{"compound": "Ir3Si", "space_group": "No. 140", "system": "(1 0 1) facet, slab: large", "method": "DFT-r2SCAN", "*H2O adsorption energy ΔE from r2SCAN [eV]": -0.68, "*NH3 adsorption energy ΔE from r2SCAN [eV]": -1.37, "H2O adsorption energy minus NH3 adsorption energy with the r2SCAN meta-GGA functional [eV]": 0.69}
{"compound": "Ga8SbAs7", "space_group": "No. 216", "method": "DFT-r2SCAN", "shear modulus of elasticity [GPa]": 45, "Young modulus [GPa]": 111}
{"compound": "TiGe23N32", "space_group": "No. 215", "system": "(1 1 1) facet", "method": "DFT-r2SCAN", "remark": "may be polar", "γ_surf [J/m2]": 2.58}
{"compound": "Sr4Al6O13", "space_group": "No. 217", "method": "a learned potential, on slabs that it relaxed and DFT didn't", "average surface energy of the equilibrium crystal shape from slabs relaxed with a machine-learned potential rather than DFT [J/m2]": 1.47, "surface area share of the dominant form in the equilibrium morphology (slabs relaxed by ML potential, not DFT) [%]": 44, "equilibrium crystal shape (ECS) flatness (slabs relaxed by ML potential, not DFT)": 1, "Wulff shape elongation (MLIP-relaxed slabs, no DFT relaxation)": 1, "ECS sphericity from MLFF-relaxed slabs without DFT relaxation": 0.98}
{"compound": "Sc2WO6", "space_group": "No. 14", "method": "DFT-r2SCAN", "density ρ [g/cm³]": 6.06, "decomposition energy (negative if stable) [meV/atom]": 43, "E_coh per atom [eV per atom]": 6.84}
{"compound": "TiSnO3", "space_group": "No. 14", "method": "DFT-HSE06", "theoretical smallest valence-to-conduction band separation at the same k-point [eV]": 2.56, "density ρ [g/cm³]": 5.07}
{"compound": "CsSrRu4As4", "space_group": "No. 123", "method": "r²SCAN+rVV10", "V/N [Å³ per atom]": 21.7}
{"compound": "MgCd3S4", "space_group": "No. 31", "method": "an optimally tuned hybrid (PBE-based)", "tuned short-range Fock exchange fraction α [%]": 31.7, "WF spread Ω for the orbital used to tune the hybrid [Å²]": 2.61}